r2SCAN+rVV10 predicts that Mg₃ZnTe₄ [Pmn2₁] has a magnetic moment of 0.0 μB/atom.